BLYP predicts that a (110) slab of CsMoO₃ [P2₁/m, #11] (slab thickness = 8.0 Å) has a net spin moment of 0.20 μB/atom.
HSE06+D3(BJ) gives Hf₂PSe₂ [R3̄m, #166] (remark: doubtful: it includes the strain energy of another functional's geometry) a ΔH_f of -1.51 eV per atom.